Calculated properties

PBEsol predicts that the (100) surface of ZrTiCu (P4/nmm) (6.1 Å film) has a density of electronic states g(E) within roughly 0.2 eV on either side of the Fermi level of 1.367 states/eV per atom. PBEsol gives CsI2Br (cesium diiodobromide) (Pnma) a calculated largest Eg near the Fermi energy of 1.935 eV and a calculated energy gap between occupied and unoccupied states of 1.935 eV. r²SCAN gives the (0 1 0) surface of In2PSb (Cm) (6.6 Å film) an IP of 5.09 eV. r²SCAN predicts that the (0 1 0) surface of MnTiVS4 (Cm) (6.5 Å film) (remark: doubtful) has a surface energy σ of 0.63 J m-2. r²SCAN gives a neutral vacancy on the Cu sublattice in AgCuHgGeSe4 (I-4) (32-atom cell, from the pure elements) an E_form of 0.57 eV. PBEsol predicts that the (1 0 0) surface of SrZn2GeSi (I4mm) (8.7 Å film) has a surface energy σ of 0.89 J m-2. PBEsol0 gives Ba substituting for Fr in FrK2F3 (P-3m1) (1 in 9) (remark: doubtful: the k-mesh, or the interpolation on it, may be too coarse) a calculated largest Eg near the Fermi energy of 6.794 eV and a total magnetic moment per cell of 1 μB. rVV10 gives a sheet of Hf3S3Se2Te (R3) (2 layers) (remark: doubtful) an IP of 5.48 eV. r²SCAN predicts that substitutional Ga on the Si site in WMn2Si (P4/mmm) (1 in 8) has an a of 4.033 Å, a length of lattice vector c of 2.957 Å, an average bond length at the dopant site (8 nearest neighbors) of 2.540 Å and a ΔV_atom/V_atom of 0.660 %. LDA predicts that Sr2SnO4 (Cmce) (remark: doubtful: it includes the strain energy of another functional's geometry) has a formation energy per atom of -2.75 eV per atom. In the lab, Y2O3 (Ia-3) shows an electron affinity of 1.84 eV. r²SCAN predicts that the (10-11) surface of A-type yttrium sesquioxide (16.6 Å film) has an electron affinity (EA) of 1.05 eV. N12 gives a (100) film of YIr2P2 (about 8 Å thick (on the ordered crystal's own axes), with Rh for the outermost Ir) a density of electronic states g(E) within roughly 0.2 eV on either side of the Fermi level of 0.494 states/eV per atom. PBEsol predicts that the (1 0 0) surface of SrLaSi4 (I-4m2) (6.6 Å film) has a calculated band gap of 0.00 eV. GAM gives a neutral O interstitial in MgSc2Zn (P4/mmm) (32-atom cell) a density of electronic states g(E) within roughly 0.4 eV on either side of the Fermi level of 0.862 states/eV per atom. r2SCAN-L predicts that CoRhAs2 (P2_1/m) has a density of electronic states g(E) within roughly 0.2 eV on either side of the Fermi level of 0.621 states/eV per atom. r²SCAN predicts that the (1 1 0) surface of Rh2ZnGe (Fm-3m) (8.4 Å film) has a density of electronic states g(E) within roughly 0.2 eV on either side of the Fermi level of 0.487 states/eV per atom. revTPSS predicts that A15 trichromium silicide has a density of electronic states g(E) within roughly 0.4 eV on either side of the Fermi level of 0.683 states/eV per atom. r2SCAN+D3(BJ)-ATM gives a sheet of HfPtSe2Te2 (Cm) (2 layers) an energy of cleavage of 0.29 J m-2. r2SCAN+rVV10 gives Al5SiAs2Sb4 (P1) (close pair) (remark: doubtful: it includes the strain energy of another functional's geometry) a binding energy Eb of the defect pair (negative for attraction) of 0.024 eV. HSE06 gives InGa2AsSb2 (Cm) a calculated smallest valence-to-conduction band gap at the same k-point of 0.346 eV. r2SCAN+D3(BJ)-ATM gives the (11-20) surface of Nb4AlGeC2 (P-6m2) (7.9 Å film) a work function φ of 3.80 eV. LDA gives the (1 1 1) surface of Sc6Sn2O (Fm-3m) (10.2 Å film) a work function φ of 3.51 eV. LDA gives Li4MgZnCd2As4 (I-42m) a calculated band gap of 0.42 eV. WC gives Ge2Si (C2) a calculated band gap of 0.66 eV.